Al$_{2}$YB$_{28}$ (No. 1) by r2SCAN meta-GGA -> electron effective mass at 20° from the b axis 0.36 mₑ, effective mass m$_{n}$* for electrons 7° away from the a axis 0.62 mₑ, electron effective mass at 10° from the normal to the ab plane 3.8 mₑ
Sr3MgIr2O9 (P-3m1) by r2SCAN meta-GGA -> net magnetization 0.00 Bohr magnetons per atom